Computed values

Crystal  Case  Method  Remark  E_m (long-range, from the deepest site), q = +2 [eV]
oxygen vacancy, low-density amorphous InGaZnO4, 5.53 g/cc  168-atom sample no. 5  HSE06 (relaxed in HSE06)  a learned potential made the glass; not checked against measurements; corrected for the glass's own relaxation  1.52